Computed values

- BaIrP (P213): PBE density 8.61 g/cm³, energy above competing phases -158 meV/atom, cohesive energy 5.18 eV/atom, states at Fermi level 0.31 per eV per atom
- HfO2: monoclinic HfO2 with 2 Al added, and 2 Hf and 1 O removed, structure 2529c3: our DFT code (PBEsol) energy from the start -0.68 eV
- AlAs–GaAs mixed crystal with 50% GaAs and Hg impurities at a density of 10^20.1 cm⁻³ (growth conditions: 900 °C, anion share 0.75): VASP (PBEsol) (remark: in holes, at the solubility limit) log10 of the doping limit per cm³ 18.45
- Si: silicon with 1 Cu and 1 Li added, in charge state +1, structure 77b141: r²SCAN energy from the start -3.01 eV
- Pt supported on Pd-covered Ir(111) under an external strain of −1.5%: RPBE d-band centre -2.22 eV, lowest exchange energy with the second layer 0.06 eV, height of OH above the scaling line 0.23 eV
- Mg₂Rh₂Al(001) surface (I4/mmm): RPBE adsorption energy of H by RPBE 0.09 eV, adsorption energy of CH3 by RPBE 1.07 eV, adsorption energy of H less that of CH3 by RPBE -0.98 eV
- Lu₂Pd (I4/mmm): r²SCAN magnetic moment 0.00 μB per atom
- F–Si–NH–Si(O)–F surface dimer strained by −1%: PBE strain and crowding energy 0.62 eV per dimer, ionisation energy 5.42 eV